Simulation summary

Within r²SCAN molecular dynamics, one impact of a neutral 14 eV Ar atom on C(0001) (graphite) (approach at 60° from perpendicular, extrapolated incoming path passing two first-layer C atoms at 1.38 and 1.31 Å, target temperature 0 K, depth increasing inward from the highest host atom) (remark: one trajectory, not a mean) is found to have an Ek(projectile) at t = 43.9 fs of 10.39 eV, an Ek(projectile) at t = 51.4 fs of 9.78 eV, an Ek(projectile) at t = 70.5 fs of 9.33 eV, an Ek(projectile) at t = 89.8 fs of 9.51 eV, an Ek(projectile) at t = 118.5 fs of 9.52 eV and an Ek(projectile) at t = 137.7 fs of 9.51 eV.
One impact of a neutral 25 eV Ar atom on (100)-oriented Si slab with a 2×1 reconstruction and every dimer atom singly terminated by F (incident along the normal, aimed at a point 0.1 Å from the highest Si atom, on a line that passes 0.59 Å from F 1.5 Å above the top and 0.10 Å from Si at the top, slab at 0 K, depths below the host's highest atom, negative above it) was studied in r²SCAN molecular dynamics (remark: one trajectory, not a mean), where its Ek(projectile) at t = 42.2 fs equals 4.30 eV, its Ek(projectile) at t = 61.6 fs equals 0.90 eV, its Ek(projectile) at t = 103.5 fs equals 0.38 eV, its Ek(projectile) at t = 146.3 fs equals 0.53 eV, its Ek(projectile) at t = 215.3 fs equals 0.80 eV and its Ek(projectile) at t = 247.4 fs equals 0.79 eV.
One impact of a neutral 25 eV He atom on bare W(100) (incident along the normal, on a line that passes 0.19 Å from W 1.5 Å below the top and 0.21 Å from W 4.7 Å below the top, slab at 0 K, depths below the host's highest atom, negative above it) was studied in r²SCAN molecular dynamics (remark: one trajectory, not a mean), where its Ek(projectile) at t = 11.1 fs equals 1.43 eV, its Ek(projectile) at t = 13.7 fs equals 18.19 eV, its Ek(projectile) at t = 17.8 fs equals 22.02 eV, its Ek(projectile) at t = 19.8 fs equals 22.69 eV, its Ek(projectile) at t = 21.8 fs equals 22.99 eV and its Ek(projectile) at t = 25.6 fs equals 23.21 eV.
One impact of a neutral 35 eV Ar atom on fluorinated monoclinic HfO2(-111), with 18.3 F per nm² (incident along the normal, aimed at a point 0.1 Å from the highest Hf atom, on a line that passes 0.54 Å from F 1.8 Å above the top and 0.10 Å from Hf at the top, slab at 0 K, depths below the host's highest atom, negative above it) was studied in r²SCAN molecular dynamics (remark: one trajectory, not a mean), where its Ek(projectile) at t = 1 fs equals 35.01 eV, its Ek(projectile) at t = 6 fs equals 34.85 eV, its Ek(projectile) at t = 11 fs equals 32.99 eV, its Ek(projectile) at t = 16.5 fs equals 22.10 eV, its Ek(projectile) at t = 19.1 fs equals 15.08 eV and its Ek(projectile) at t = 24.9 fs equals 9.29 eV.
One impact of a neutral 25 eV Ar atom on restructured model of amorphous Si3N4 containing NH2 and NH (normal impact, in-plane distance from the aim point 1.12 Å for N (depth 4.2 Å) and 0.41 Å for Si (depth 5.2 Å), sample at 0 K, depths referenced to the topmost host atom, negative outward) was studied in r²SCAN molecular dynamics (remark: the total energy wasn't well conserved; one trajectory, not a mean; a learned potential made the glass), where its Ek(projectile) at t = 37.5 fs equals 17.81 eV, its Ek(projectile) at t = 41.9 fs equals 13.27 eV, its Ek(projectile) at t = 71.9 fs equals 3.21 eV, its Ek(projectile) at t = 127.4 fs equals 1.95 eV, its Ek(projectile) at t = 184.4 fs equals 2.96 eV and its Ek(projectile) at t = 233.9 fs equals 3.28 eV.
One impact of a neutral 25 eV He atom on monolayer of MoS2 (incident along the normal, on a line that passes 1.44 Å from S at the top and 1.89 Å from S at the top, slab at 0 K, depths below the host's highest atom, negative above it) was studied in r²SCAN molecular dynamics (remark: one trajectory, not a mean), where its Ek(projectile) at t = 10.3 fs equals 18.28 eV, its Ek(projectile) at t = 12.5 fs equals 17.85 eV, its Ek(projectile) at t = 17 fs equals 17.96 eV, its Ek(projectile) at t = 21.3 fs equals 21.56 eV, its Ek(projectile) at t = 23.2 fs equals 23.25 eV and its Ek(projectile) at t = 27.1 fs equals 24.09 eV.
Within r²SCAN molecular dynamics, one impact of a neutral 6.8 eV Xe atom on bare Pt(111) (incident at 45° from the normal, on a line that passes 0.88 Å from Pt at the top and 1.29 Å from Pt at the top, slab at 0 K, depths below the host's highest atom, negative above it) (remark: one trajectory, not a mean) is found to have an Ek(projectile) at t = 1.3 fs of 6.87 eV, an Ek(projectile) at t = 24 fs of 6.91 eV, an Ek(projectile) at t = 44.4 fs of 6.92 eV, an Ek(projectile) at t = 64.8 fs of 6.75 eV, an Ek(projectile) at t = 85.8 fs of 6.17 eV and an Ek(projectile) at t = 108.5 fs of 4.20 eV.
Within r²SCAN molecular dynamics, one impact of a neutral 50 eV Ar atom on bare Si0.5Ge0.5(100)-p(2×2) with asymmetric dimers (incident at 75° from the normal, on a line that passes 1.98 Å from Ge at the top and 1.95 Å from Si 0.9 Å below the top, slab at 0 K, depths below the host's highest atom, negative above it) (remark: one trajectory, not a mean) is found to have an Ek(projectile) at t = 26.3 fs of 47.66 eV, an Ek(projectile) at t = 30.6 fs of 48.66 eV, an Ek(projectile) at t = 50.2 fs of 45.46 eV, an Ek(projectile) at t = 69.2 fs of 47.90 eV, an Ek(projectile) at t = 94.7 fs of 47.78 eV and an Ek(projectile) at t = 116 fs of 48.83 eV.
One impact of a neutral 25 eV Ar atom on amorphous SiO2 (1.4 free OH nm⁻²) (incident along the normal, aimed at a point 0.1 Å from the highest Si atom, on a line that passes 1.28 Å from O at the top and 1.96 Å from H 0.1 Å above the top, slab at 0 K, depths below the host's highest atom, negative above it) was studied in r²SCAN molecular dynamics (remark: one trajectory, not a mean; a learned potential made the glass), where its Ek(projectile) at t = 1.2 fs equals 25.01 eV, its Ek(projectile) at t = 7.1 fs equals 24.85 eV, its Ek(projectile) at t = 13.1 fs equals 23.54 eV, its Ek(projectile) at t = 19.4 fs equals 18.12 eV, its Ek(projectile) at t = 28.3 fs equals 5.20 eV and its Ek(projectile) at t = 49.3 fs equals 2.55 eV.
One impact of a neutral 25 eV Ar atom on Mo(110), with half a layer of O in threefold hollows (2×1) (incident along the normal, aimed at a point 0.1 Å from the highest Mo atom, on a line that passes 1.77 Å from O 1.1 Å above the top and 1.78 Å from O 1.1 Å above the top, slab at 0 K, depths below the host's highest atom, negative above it) was studied in r²SCAN molecular dynamics (remark: one trajectory, not a mean), where its Ek(projectile) at t = 41.1 fs equals 7.21 eV, its Ek(projectile) at t = 51.9 fs equals 8.04 eV, its Ek(projectile) at t = 62.2 fs equals 8.20 eV, its Ek(projectile) at t = 72.6 fs equals 8.21 eV, its Ek(projectile) at t = 93.2 fs equals 8.24 eV and its Ek(projectile) at t = 103.5 fs equals 8.25 eV.
Within r²SCAN molecular dynamics, one impact of a neutral 50 eV Ar atom on pristine Cu(111) (target at 0 K, bombarded at normal incidence, line of incidence 0.71 and 1.90 Å from two Cu atoms in the top surface plane, depth zero at the highest host atom, negative on the vacuum side) (remark: one trajectory, not a mean) is found to have an Ek(projectile) at t = 0.6 fs of 50.02 eV, an Ek(projectile) at t = 4.6 fs of 50.00 eV, an Ek(projectile) at t = 8.7 fs of 49.81 eV, an Ek(projectile) at t = 12.8 fs of 48.90 eV, an Ek(projectile) at t = 17.7 fs of 40.18 eV and an Ek(projectile) at t = 20.7 fs of 21.50 eV.